## reaction Al(C2H5)2(hfac)* → Al(C2H5)(hfac)* + C2H5* on Al/Cu-terminated η2-CuAl(001) (axes b < c < a), hfac: hexafluoroacetylacetonate
r2SCAN+rVV10//rev-vdW-DF2 results
remark: this method puts whole depositions too far uphill
surface reaction energy ΔE, each adsorbate in its own cell: -0.69 eV

## pristine Ta(110) surface, reaction F* + H* → HF (ligand's removal by adsorbed hydrogen; following HF → F* + H*), 1.23 nm² surface cell
RPBE//r2SCAN+rVV10 results
remark: not checked against measurements
E$_{rxn}$ to fully separated products: 2.39 eV
energy of reaction to the adsorbed products (desorption not included): 2.34 eV
desorption energy of the gaseous product: 0.04 eV

## elementary step Si$_{2}$H$_{6}$* → SiH$_{3}$SiH$_{2}$* + H* on NbSi$_{2}$(10$\bar{1}$2) (Si termination) with CH$_{3}$O pre-adsorbed at 7.8 per nm², surface cell area 1.53 nm²
rev-vdW-DF2 results
remark: not checked against measurements; the surface itself rearranges; an adsorbed state may be short-lived; it may split as it lands
surface reaction energy ΔE, each adsorbate in its own cell: 0.71 eV

## the reaction AlH(CH3)* → Al(CH3)* + H* on Al-terminated NiAl(100)
RPBE//rev-vdW-DF2 results
remark: this method puts whole depositions too far uphill
surface reaction energy ΔE, each adsorbate in its own cell: -0.34 eV